{"compound": "CrRu4", "space_group": "I4/m", "method": "RPA@PBEsol", "remark": "doubtful: it includes the strain energy of another functional's geometry", "formation enthalpy [eV per atom]": 0.1}
{"compound": "Cs2ThBr6", "space_group": "Fm-3m", "system": "constrained to the Cs2ThI6 lattice", "method": "HSE06", "calculated Eg (direct) [eV]": 5.448}
{"compound": "In6Te2Se3S", "space_group": "P3m1", "method": "r2SCAN+D3(BJ)", "lowest zone-center optical phonon frequency (negative if imaginary) [cm⁻¹]": 14.36}
{"compound": "BaPb2", "space_group": "P-3m1", "method": "PBEsol+D3(BJ)", "cell volume per atom [A^3/atom]": 34}
{"compound": "La2CuSn6", "space_group": "Amm2", "system": "+1% (001) biaxial strain", "method": "r²SCAN", "longest Cu bond length in the first coordination shell [angstrom]": 2.641, "strain along the (001) plane normal [%]": -0.543}
{"compound": "C14H8ClNO2", "space_group": "P212121", "system": "under 1.5 GPa pressure", "method": "r2SCAN+D3(BJ)", "remark": "without LO-TO splitting", "maximum zone-center phonon frequency (no LO-TO splitting) [cm⁻¹]": 3241}
{"compound": "AgAlO2", "space_group": "P63/mmc", "system": "+6.75% shear strain between [0001] and [11-20]", "method": "PBEsol", "calculated Eg (direct) [eV]": 2.603}
{"compound": "TiW2NiSi4", "space_group": "Pm", "method": "PBEsol+DMFT", "calculated electronic band gap [eV]": 0.0}